Computed values

r2SCAN predicts that an O atom (bonded to 2 Ga and 1 Zn; 3.81 Å from the defect) at an O vacancy (charge 0; the missing O was bonded to 1 In and 3 Zn; nearest metals Zn at 1.6 Å, Zn at 1.8 Å, In at 1.9 Å, Zn at 2.5 Å and Ga at 3.3 Å) in InGaZnO4 with an amorphous structure (remark: such values missed their lab check; a learned potential made the glass) has a ¹⁷O C_Q of 5.02 MHz and an EFG tensor asymmetry of 0.13.